Calculated properties

Crystal; Space group; Case; Method; Remark; Result; experimental value
WC-type VN; -; -; PBE; doubtful: it includes the strain energy of another functional's geometry; ΔEf -1.2 eV/atom; VN (Fm-3m): formation enthalpy -52 kcal/mol (298 K)
monoclinic InAlS₃ (indium aluminum sulfide); Cm, monoclinic; two-dimensional crystal, 2 layers thick; revPBE+D3; doubtful; electron affinity 5.2 eV; -
fcc Cu; -; neutral point defect V_Cu, 27-atom supercell, referenced to the pure elements; GFN1-xTB (tight binding); -; formation energy 0.2 eV; Cu (fcc, Fm-3m): vacancy formation energy 1.24 eV (positron annihilation)
chalcopyrite AgInS₂; -; (110)-oriented surface, t_film = 8.4 Å; HSE06@PBE; -; electron affinity 4.5 eV; -
zinc-blende InSb; F-43m; -; r2SCAN; doubtful: it includes the strain energy of another functional's geometry; ΔEf -0.2 eV/atom; formation enthalpy -0.158 eV/atom (zincblende, 300 K)
B2 RuAl; Pm3̄m, cubic; point defect As_Al, 1/16 substitution; PBE; -; DOS near EF (about ±0.4 eV) 0.674 states/eV per atom; -
orthorhombic WMoC (tungsten molybdenum carbide); Pna2₁, orthorhombic; -; MACE-MPA-0 (machine-learned potential); -; lowest zone-centre optic mode frequency (negative when imaginary) 85.53 cm^-1; -
rock-salt ZrN; Fm-3m; -; PBEsol; -; "lattice parameter along the a axis 4.554 Å; D_calc 7.399 g/cm3; mean nearest-neighbour distance 2.277 Å; shortest interatomic distance d_min 2.277 Å"; a = 4.56 Å (cubic, 298 K), density 7.32 g/cm³ (fcc)
monoclinic TiTaSi₄ (titanium tantalum silicide); C2, monoclinic; point defect Sc_Ti, 1/5 substitution; PBE; -; DOS near EF (about ±0.4 eV) 0.385 states/eV per atom; -
tetragonal Sc₂Au₂SnGe (scandium gold tin germanide); P4̄m2, tetragonal; -; r2SCAN; -; "lattice parameter along the a axis 4.491 Å; length of lattice vector c 6.358 Å"; -
M-type LuTaO₄; -; (010)-oriented surface, t_film = 16.3 Å; HSE06@PBE; -; electron affinity 3.0 eV; -
hexagonal MoSeTe; P6₃mc, hexagonal; point defect Sb_Se, doped at 1 in 8, biaxially strained by +1% in the (0001) plane; SevenNet-l3i5+D3(BJ) (machine-learned potential); -; ΔE_sub 1.2 eV; -
monoclinic MgSiO₃; C2/m, monoclinic; point defect F_O (site 2 of 3), 1/18 substitution; SevenNet-0+D3(BJ) (machine-learned potential); -; ΔE_sub 1.8 eV; -
orthorhombic HfW₂TiO₈ (hafnium tungsten titanium oxide); Cmmm, orthorhombic; point defect N_O (next to 1 Hf and 2 W), 1/16 substitution; RPBE; doubtful: the average over energy may be far from the value at the Fermi level itself, and can even change the other way; DOS near EF (about ±0.4 eV) 0.384 states/eV per atom; -
cubic Ni₂AuBi intermetallic; Fm3̄m, cubic; (110)-oriented surface, t_film = 4.4 Å; PBEsol; -; surface energy γ 0.8 J/m^2; -
MoSSe; -; point defect Cl_Se in a sheet, 12.5% Cl doping; r2SCAN; -; "thickness t measured between outermost atomic centres 3.366 Å; average distance from the impurity site to the 3 nearest atoms 2.583 Å; relative variation of the area per atom 0.236 %"; -
tetragonal ordered CsBr₀.₅I₀.₅; P4/mmm, tetragonal; -; PET-OMat-S (machine-learned potential); -; V/N 47 Å³/atom; -
trigonal In₃P₂As; P3m1, trigonal; -; GLLB-SC; -; calculated minimum direct band gap 0.547 eV; -
Li2Be2GeS; P4mm; neutral S vacancy, 24-atom cell, from the pure elements; SevenNet-0+D3(BJ) (machine-learned potential); -; formation energy 3.0 eV; -
scheelite-type NaReO₄; -; (001)-oriented surface, t_film = 11.5 Å; optB88-vdW; -; calculated minimum direct band gap 3.527 eV; -
monoclinic WMo₂ReS₈ (tungsten molybdenum rhenium sulfide); Pm, monoclinic; two-dimensional crystal, 1L; PBE+D3(BJ); -; electron work function 4.1 eV; -
monoclinic W₂AlGaB₂ (tungsten aluminum gallium boride); C2, monoclinic; -; r2SCAN; -; DOS near EF (about ±0.4 eV) 0.196 states/eV per atom; -
monoclinic WMo₂S₃Se₃; Cm, monoclinic; -; LAK; doubtful: it includes the strain energy of another functional's geometry; ΔEf -0.8 eV/atom; -
rhombohedral ordered AgCl₀.₅Br₀.₅; R3̄m, rhombohedral; (112̄0)-oriented surface, t_film = 5.9 Å; HSE06@PBE; -; electron affinity 4.4 eV; -
monoclinic TaAs₂ (tantalum arsenide); C2/m, monoclinic; -; rSCAN; doubtful: it includes the strain energy of another functional's geometry; ΔEf -0.5 eV/atom; -
trigonal Co₂NiSi₆ (cobalt nickel silicide); P3̄m1, trigonal; -; PBE; -; V/N 13 Å³/atom; -
Cd3CoSe4; Amm2; -; PBE; -; ΔEf -0.4 eV/atom; -
monoclinic ScInS₃ (scandium indium sulfide); Cm, monoclinic; (010)-oriented surface, t_film = 5.7 Å; LDA; -; ionization energy 6.1 eV; -
monoclinic K₂GeAs₂; C2/c, monoclinic; point defect Se_As, 1/12 substitution; PBEsol; -; "total spin moment per cell 0.920 μ_B; maximum local spin moment 0.155 μ_B"; -
monoclinic Al₂In₂BP₅; Cm, monoclinic; (010)-oriented surface, t_film = 7.7 Å; HSE06@PBE; -; electron affinity 3.9 eV; -
cubic Fe₃Sn intermetallic; Fm3̄m, cubic; (110)-oriented surface, t_film = 8.4 Å; r2SCAN; -; "DOS near EF (about ±0.2 eV) 0.795 states/eV per atom; spin polarization near the Fermi level -49.16 %; maximum local spin moment 2.877 μ_B"; -
tetragonal LaNiSi (lanthanum nickel silicide); I4₁md, tetragonal; neutral point defect Laᵢ, 30-atom supercell; PBE; -; DOS near EF (about ±0.4 eV) 0.748 states/eV per atom; -